Calculated properties

DFT-r2SCAN run on Ba2Bi (space group R-3m, #166) finished: density = 4.47 g/cm^3, signed distance to the hull of all other phases (positive above) = 139 meV atom⁻¹, cohesive energy = 3.00 eV/atom, density of states at the Fermi level = 0.25 per eV per atom
DFT-r2SCAN run on PaRu (space group Cmcm, #63) finished: density = 13.36 g/cm^3, signed distance to the hull of all other phases (positive above) = -192 meV atom⁻¹, cohesive energy = 6.96 eV/atom, density of states at the Fermi level = 0.87 per eV per atom
DFT-r2SCAN run on NiBe5B2 (space group I4/mcm) finished: density = 3.16 g/cm^3, signed distance to the hull of all other phases (positive above) = 254 meV atom⁻¹, cohesive energy = 4.46 eV/atom, density of states at the Fermi level = 0.25 per eV per atom
DFT-r2SCAN run on AsLaLiSn (space group P4/nmm, #129) finished: density = 5.79 g/cm^3, cohesive energy = 3.92 eV/atom, density of states at the Fermi level = 0.379 per eV per atom
r2SCAN+D3 run on bismuth tantalate (space group C2/c, #15) finished: density = 9.13 g/cm^3, signed distance to the hull of all other phases (positive above) = 9 meV atom⁻¹ [observed: BiTaO4 (phase not stated): density 9.149 g/cm³ (from XRD lattice parameters)]
r2SCAN+rVV10 run on ClGaTe (space group P63mc, #186) finished: density = 4.22 g/cm^3, signed distance to the hull of all other phases (positive above) = 32 meV atom⁻¹, cohesive energy = 3.13 eV/atom [observed: ClGaTe (phase not stated): density 4.17 g/cm³]
r2SCAN+rVV10 run on Rb3KAuCl3 (space group Amm2) finished: density = 4.21 g/cm^3, signed distance to the hull of all other phases (positive above) = 31 meV atom⁻¹, cohesive energy = 3.14 eV/atom
DFT-r2SCAN run on Pd2Sn2ThY (space group P3m1, #156) finished: density = 9.08 g/cm^3, signed distance to the hull of all other phases (positive above) = 47 meV atom⁻¹, cohesive energy = 5.05 eV/atom, density of states at the Fermi level = 0.46 per eV per atom
rev-vdW-DF2 run on Sb2Sn3 (space group R-3m, #166) finished: density = 6.67 g/cm^3, density of states at the Fermi level = 0.444 per eV per atom
rev-vdW-DF2 run on Zr3Po3I2Cl12 (space group P2) finished: density = 4.11 g/cm^3
DFT-r2SCAN run on SrCdSn (space group P-62m) finished: density = 6.04 g/cm^3, signed distance to the hull of all other phases (positive above) = 34 meV atom⁻¹, cohesive energy = 2.64 eV/atom, density of states at the Fermi level = 0.13 per eV per atom
r2SCAN+rVV10 run on NbS2Sn (space group P63/mmc, #194) finished: density = 5.48 g/cm^3, signed distance to the hull of all other phases (positive above) = -20 meV atom⁻¹, cohesive energy = 5.11 eV/atom, density of states at the Fermi level = 0.27 per eV per atom [observed: density 5.51 g/cm³ (X-ray density, X-ray powder diffraction)]
DFT-r2SCAN run on B2Co2CrW (space group Pmn21, #31) finished: density = 10.76 g/cm^3, signed distance to the hull of all other phases (positive above) = 44 meV atom⁻¹, cohesive energy = 5.83 eV/atom, density of states at the Fermi level = 0.53 per eV per atom
r2SCAN+rVV10 run on MgHgP4 (space group Pc) finished: density = 4.23 g/cm^3, cohesive energy = 3.02 eV/atom
DFT-r2SCAN run on rutile ZnF2 (space group P42/mnm) finished: density = 4.96 g/cm^3, signed distance to the hull of all other phases (positive above) = -2559 meV atom⁻¹, cohesive energy = 3.67 eV/atom [observed: density 5 g/cm³ (298 K), cohesive energy 3.63 eV per atom (heats of formation)]
DFT-r2SCAN run on SbF3 (space group Ama2) finished: density = 4.52 g/cm^3, signed distance to the hull of all other phases (positive above) = -81 meV atom⁻¹, cohesive energy = 3.78 eV/atom [observed: density 4.38 g/cm³ (288 to 298 K), cohesive energy 3.66 eV per atom (heats of formation)]
DFT-r2SCAN run on BIrPt (space group Fddd, #70) finished: density = 17.25 g/cm^3, cohesive energy = 6.62 eV/atom, density of states at the Fermi level = 0.393 per eV per atom
r2SCAN+rVV10 run on Hg4Pd2PrTl3 (space group Amm2, #38) finished: density = 12.88 g/cm^3, signed distance to the hull of all other phases (positive above) = 48 meV atom⁻¹, density of states at the Fermi level = 0.40 per eV per atom
r2SCAN+rVV10 run on antimony trichloride (space group P63/mmc, #194) finished: density = 3.01 g/cm^3, signed distance to the hull of all other phases (positive above) = 186 meV atom⁻¹, cohesive energy = 2.60 eV/atom [observed: SbCl3 (Pnma): cohesive energy 2.61 eV per atom (heats of formation); SbCl3 (orthorhombic, Pnma): density 3.14 g/cm³ (298 K)]
DFT-PBEsol run on Ca2PdPt2 (space group Immm, #71) finished: density = 9.37 g/cm^3, density of states at the Fermi level = 0.38 per eV per atom
DFT-r2SCAN run on BRu3Sn (space group Pm-3m, #221) finished: density = 10.42 g/cm^3, cohesive energy = 5.72 eV/atom, density of states at the Fermi level = 1.02 per eV per atom
r2SCAN+rVV10 run on BiLiNb2S4 (space group R-3m, #166) finished: density = 5.91 g/cm^3, signed distance to the hull of all other phases (positive above) = 10 meV atom⁻¹, cohesive energy = 5.00 eV/atom, density of states at the Fermi level = 0.09 per eV per atom
r2SCAN+rVV10 run on CaNiOsSi2 (space group I-4m2, #119) finished: density = 7.22 g/cm^3, signed distance to the hull of all other phases (positive above) = -29 meV atom⁻¹, cohesive energy = 5.71 eV/atom, density of states at the Fermi level = 0.30 per eV per atom
DFT-r2SCAN run on SrLuTcH6 (space group F-43m) finished: density = 6.42 g/cm^3, signed distance to the hull of all other phases (positive above) = -29 meV atom⁻¹, cohesive energy = 3.53 eV/atom
DFT-r2SCAN run on YbAl2S4 (space group Cccm) finished: density = 3.90 g/cm^3, signed distance to the hull of all other phases (positive above) = 1 meV atom⁻¹, cohesive energy = 4.59 eV/atom
DFT-r2SCAN run on B16Li5NdO28 (space group P1, #1) finished: density = 2.75 g/cm^3, signed distance to the hull of all other phases (positive above) = 35 meV atom⁻¹
DFT-r2SCAN run on LiO9ReV2 (space group P2, #3) finished: density = 3.88 g/cm^3, signed distance to the hull of all other phases (positive above) = 104 meV atom⁻¹, cohesive energy = 5.54 eV/atom
DFT-PBEsol run on half-Heusler MgPdSb (space group F-43m, #216) finished: density = 6.81 g/cm^3, density of states at the Fermi level = 0.41 per eV per atom
DFT-r2SCAN run on AlEr2Si2 (space group Immm, #71) finished: density = 7.06 g/cm^3, signed distance to the hull of all other phases (positive above) = -6 meV atom⁻¹, density of states at the Fermi level = 0.43 per eV per atom
DFT-r2SCAN run on cupric oxide (space group P42/mmc, #131) finished: density = 6.14 g/cm^3, signed distance to the hull of all other phases (positive above) = 9 meV atom⁻¹, cohesive energy = 4.13 eV/atom [observed: CuO (C2/c): density 6.4 g/cm³ (293 to 298 K), cohesive energy 744.8 kJ/mol, or 3.86 eV per atom (298 K)]
DFT-r2SCAN run on Mg2TeO4F2 (space group C2/m) finished: density = 4.41 g/cm^3, signed distance to the hull of all other phases (positive above) = 51 meV atom⁻¹, cohesive energy = 4.50 eV/atom
r2SCAN+rVV10 run on Br4SeW (space group Cm, #8) finished: density = 5.40 g/cm^3, signed distance to the hull of all other phases (positive above) = 70 meV atom⁻¹, cohesive energy = 3.29 eV/atom